At the AM05 level, B11 TiAu (-1.5% biaxial strain in the (110) plane) shows a density of states within about 0.2 eV of the Fermi level of 0.503 states/eV per atom, a mean Fermi velocity of 4.064 10⁵ m/s, an energy relative to the unstrained cell of 8.190 meV/atom and a mean in-plane stress, positive in tension of -5.530 GPa.
At the MS1 level, V4Mo3Co2 (P-3m1) (at 8 GPa) shows a density of states within about 0.2 eV of the Fermi level of 1.093 states/eV per atom.
According to HSE, tetragonal U3Si (+2.4% biaxial strain in the (100) plane, other dimensions held) (remark: doubtful: the average over energy may be far from the value at the Fermi level itself, and can even change the other way) has a density of states within about 0.2 eV of the Fermi level of 1.030 states/eV per atom.
At the GGA-PBEsol level, CrMn2 (Fd-3m) (on the lattice of WMn2) shows a density of states within about 0.2 eV of the Fermi level of 1.647 states/eV per atom and a largest spin moment on one atom of 0.000 μB.
At the GGA-PBEsol level, CeSi (Pnma) (+0.8% uniaxial strain along [010]) shows a density of states within about 0.2 eV of the Fermi level of 3.219 states/eV per atom, a spin polarisation near the Fermi level of 46.53 %, a largest spin moment on one atom of 0.442 μB, an energy relative to the unstrained cell of 0.459 meV/atom and a uniaxial stress, positive in tension of 0.707 GPa.
According to AM05, VFe2Al (Fm-3m) (-0.5% biaxial strain in the (001) plane) has a density of states within about 0.2 eV of the Fermi level of 0.117 states/eV per atom.
According to r²SCAN, PdSn (Pnma) (+1.6% uniaxial strain along [010]) has a density of states within about 0.2 eV of the Fermi level of 0.237 states/eV per atom, an energy relative to the unstrained cell of 0.740 meV/atom and a uniaxial stress, positive in tension of 0.790 GPa.
According to WC, Mg3Y3PtCu2 (P-62m) (at 8 GPa) has a density of states within about 0.2 eV of the Fermi level of 0.966 states/eV per atom.
At the LAK level, MoAl5 (R32) shows a density of states within about 0.2 eV of the Fermi level of 0.252 states/eV per atom.
According to DFT-LDA, Pd2In3 (P-3m1) (-1.2% biaxial strain in the (0001) plane) has a density of states within about 0.2 eV of the Fermi level of 0.289 states/eV per atom.
According to r²SCAN, Hf4Si2GeZn (P-6m2) has a density of states within about 0.2 eV of the Fermi level of 0.529 states/eV per atom.
According to r²SCAN, Fe2IrRh3Pt3 (Cm) (+1.5% biaxial strain in the (010) plane) (remark: not the ground state) has a density of states within about 0.2 eV of the Fermi level of 1.060 states/eV per atom, a spin polarisation near the Fermi level of -3.08 % and a largest spin moment on one atom of 3.325 μB.